DFT results

formula & space group & case & method & remark & result \\
\hline
CoSi & P213 & free-standing 0.62 nm thick (110) film, 12 atomic layers, both faces Si-terminated and cut 0.58 Å above the next Co/Si layer, with 3.7 F atoms/nm² adsorbed in an ordered layer on the top face, 300 K, current along [001], by projection on atomic spheres & DFT-r2SCAN & magnetic here, unlike the bulk, perhaps spuriously; functionals differ widely on its moments; very sensitive to the Fermi level & share of the ballistic conductance (layer 12 from the top, Si) 1.5 % \\
Os$_2$Al$_3$ & I4/mmm & free-standing 2.12 nm thick (001) film, 15 atomic layers thick, Al surface and Os subsurface layers 1.26 Å apart on each side before relaxation, [010] transport at 300 K, resolved by projection onto atom-centered spheres & DFT-r2SCAN & - & share of the ballistic conductance (layer 1 from the top, Al) 1.0 %; share of the ballistic conductance (layer 2 from the top, Os) 15.7 %; share of the ballistic conductance (layer 3 from the top, Al) 0.5 %; share of the ballistic conductance (layer 4 from the top, Os) 12.6 %; share of the ballistic conductance (layer 5 from the top, Al) 1.5 %; share of the ballistic conductance (layer 6 from the top, Al) 1.0 % \\
Pt$_2$Si & I4/mmm & free-standing 0.63 nm diameter [100] nanowire, longitudinal transport at 300 K, one 8-atom Pt$_5$Si$_3$ unit per period, from projections onto atom-centered spheres & DFT-r2SCAN & partly reconstructed from the ideal cut; gapped, so only thermal carriers conduct and the value is very unsure & share of the ballistic conductance (on the undercoordinated atoms) 87.0 % \\
Mo & Im$\bar{3}$m & free-standing 1.78 nm thick (110) film, decomposed using atomic-sphere projections, conduction along [1$\bar{1}$$\bar{1}$] at 300 K, film of 8 atomic planes & DFT-r2SCAN & - & share of the ballistic conductance (layer 7 from the top) 10.1 %; share of the ballistic conductance (layer 8 from the top) 18.9 % \\